## Ta5Mo4Fe (P4/mmm), dilute Zr solute
r2SCAN results
E$_{sol}$(Zr): 0.23 eV
zirconium solution energy E$_{sol}$ at saturation: 0.63 eV
volume change per Zr solute atom: 3.2 Å^3

## ZnTi4N3 (P63/mmc), dilute Zr solute
r2SCAN results
E$_{sol}$(Zr): -0.98 eV
zirconium solution energy E$_{sol}$ at saturation: 0.66 eV
volume change per Zr solute atom: 3.2 Å^3

## Ti8C2N3 (C2/m), dilute Zr solute
r2SCAN results
E$_{sol}$(Zr): 0.02 eV
zirconium solution energy E$_{sol}$ at saturation: 0.31 eV
volume change per Zr solute atom: 4.3 Å^3

## Hf$_{3}$N$_{4}$Y (P6$_{3}$/mmc, hexagonal), dilute solid solution of zirconium
r2SCAN results
E$_{sol}$(Zr): -1.78 eV
zirconium solution energy E$_{sol}$ at saturation: 0.03 eV
volume change per Zr solute atom: 1.4 Å^3

## BN$_{2}$Ti$_{4}$ (Cmcm, orthorhombic), dilute solid solution of zirconium
r2SCAN results
E$_{sol}$(Zr): -0.15 eV
zirconium solution energy E$_{sol}$ at saturation: 0.19 eV
volume change per Zr solute atom: 5.7 Å^3

## CNTa$_{4}$ (C2/m, monoclinic), dilute solid solution of zirconium
r2SCAN results
E$_{sol}$(Zr): -0.88 eV
zirconium solution energy E$_{sol}$ at saturation: 0.31 eV
volume change per Zr solute atom: 3.4 Å^3

## ScHfN2 (R-3m), dilute Zr solute
r2SCAN results
E$_{sol}$(Zr): -2.39 eV
zirconium solution energy E$_{sol}$ at saturation: 0.14 eV
volume change per Zr solute atom: 1.4 Å^3

## C40 TaSi2 (P6422), dilute Zr solute
r2SCAN results
E$_{sol}$(Zr): -1.46 eV
zirconium solution energy E$_{sol}$ at saturation: 0.52 eV
volume change per Zr solute atom: 5.5 Å^3

## Si$_{4}$Ti$_{5}$ (P4$_{1}$2$_{1}$2, tetragonal), dilute solid solution of zirconium
r2SCAN results
E$_{sol}$(Zr): -1.57 eV
zirconium solution energy E$_{sol}$ at saturation: 0.08 eV
volume change per Zr solute atom: 5.2 Å^3

## Hf$_{3}$N (R$\bar{3}$c, rhombohedral), dilute solid solution of zirconium
r2SCAN results
E$_{sol}$(Zr): -0.04 eV
zirconium solution energy E$_{sol}$ at saturation: 0.07 eV
volume change per Zr solute atom: 1.2 Å^3